RPBE on r2SCAN geometries predicts that Pd migration by the vacancy mechanism in Ni2Al3 in P-3m1 (on Ni's site, paired with a vacancy of Ni) (remark: the same calculation in r2SCAN missed its lab check; the whole cell distorts, so it may depend on the cell's size) has a diffusion activation energy at constant vacancy concentration of 2.25 eV.

r2SCAN+rVV10 predicts that the reaction Co* + 2 HCl(g) + 2 CO(g) → Co vacancy holding 2 H + CoCl2(CO)2(g) at a top Co atom (originally bonded to 5 O) on bare CoO(100) (1.42 nm² cell) (remark: not checked against measurements; a structure isn't fully relaxed; another spin state is close in energy) has an overall reaction energy per atom removed of -1.87 eV.

HSE gives a vacancy of Si next to interstitial H in β-Si3N4 in P63/m (net spin 0 μB at charge -1 and 1 μB at charge -2, in a metastable form at charge -1) (remark: a lower electronic state was found; one charge is never the lowest (negative U); such barriers missed their lab check, and real ones can be far lower) a classical barrier to hole trapping by the defect in charge state -2, from configuration-coordinate curves of 0.05 eV and a ΔE$_{b}$ for h⁺ capture (Marcus), initial charge state -2 of 0.04 eV.

binary-encounter-Bethe (BEB) theory on Hartree-Fock orbitals with an ωB97M-V threshold predicts that gaseous RuBr3 (name: ruthenium tribromide) (remark: not checked against measurements) has a total ionization cross section at an incident electron energy of 10 eV of 0.0462 Å², a total ionization cross section at an incident electron energy of 12 eV of 0.423 Å² and a total ionization cross section at an incident electron energy of 15 eV of 2.76 Å².